Computed values

* Ta2WMo6 in C2/m, #12: LDA (VWN) DOS near E_F (about ±0.2 eV) 0.514 states/eV per atom
* C3HBrTe3 in P2_1/c, #14, at p = 4 GPa: r2SCAN+D3(BJ) calculated direct band gap 1.025 eV
* Cu2FeAlO4 in P-3m1: WC (remark: doubtful: it includes the strain energy of another functional's geometry) formation enthalpy -1.57 eV atom⁻¹
* Fe4Co3PdB4 in Amm2, +5.4% shear strain between [100] and [010]: r²SCAN calculated bandgap 0.00 eV
* LaCo2Zn2 in I4/mmm, #139: PBEsol softest optical mode frequency at q = 0 (negative if unstable) 88.34 1/cm
* Na6CrFeSi2C2O14 in Pm, #6, [010], [100] shear strain component = +2.25%: MN12-SX (remark: not the ground state) maximum local spin moment 4.305 μ_B
* tetramanganese nitride (Mn4N) in Pm-3m, #221, (110) in-plane biaxial strain of +3%: HSE06 calculated bandgap 0.00 eV
* YTaN2O in P3_221, #154: MACE-MPA-0 (machine-learned potential) mean atomic volume 12.7 Å³/atom
* Ca2USb2O10 in C2/m, #12: PBEsol+U electron effective mass 0.76 m_e
* molybdenum diphosphide (MoP2) in Cmc2_1, #36: HSE06 DOS near E_F (about ±0.2 eV) 0.120 states/eV per atom
* GeIBr2 in C2/m, #12, at p = 1 GPa: GLLB-SC hole conductivity effective mass (directional harmonic mean) 2.186 m_e
* Y2NiGe6 in Amm2: r²SCAN formation enthalpy -0.56 eV atom⁻¹